Task: estimate the PBE result for CsRbLu2Se4 (space group P1).
Answer: volumetric mass density 5.934 g cm⁻³, avg. NN distance rNN 3.008 angstrom, lattice constant a 8.360 angstrom, b 8.525 angstrom and c lattice constant 11.06 angstrom

When O2Zr (tetragonal, P42/nmc) is measured, the smallest direct gap is 5.87 eV (film, nanostructure, 5 nm layers in Al2O3 nanolaminate, Al2O3 absorption subtracted, optical transmission and reflection).
Task: estimate the B3LYP result for tetragonal O2Zr (space group P42/nmc, no. 137) (under biaxial strain of +1.5% in the (110) plane).
Answer: calculated minimum direct band gap 5.982 eV

Q: What does PET-MAD-S 1.6 (machine-learned potential) give for orthorhombic AgCu3Ti4 (space group Amm2, no. 38) (under biaxial strain of +2% in the (001) plane)?
A: The mean atomic volume is 15.1 A^3/atom.

Task: estimate the PBE+D3 result for monoclinic CsH2NaO2 (space group Pm, no. 6) (remark: doubtful).
Answer: directional harmonic mean hole mass ⟨1/mh*⟩⁻¹ 1.855 m_0

Task: estimate the rVV10 result for trigonal HfS2Se2Sn (space group P3m1, no. 156) (uniaxial strain ε = -0.75% along [11-20]) (remark: without LO-TO splitting).
Answer: highest-frequency Γ mode without LO–TO splitting 308 1/cm

Q: What does MACE-MPA-0 (machine-learned potential) give for Ag2ZnSnTe4 (space group I-42m) (remark: without LO-TO splitting)?
A: The highest-frequency Γ mode without LO–TO splitting is 163 1/cm.

Task: estimate the PBEsol result for rhombohedral PbSSeZn (space group R3m, no. 160).
Answer: E_form -0.46 eV/atom

Task: estimate the PET-MAD-S 1.6 (machine-learned potential) result for monoclinic GeSi3TaTi (space group C2, no. 5).
Answer: mean atomic volume 14.5 A^3/atom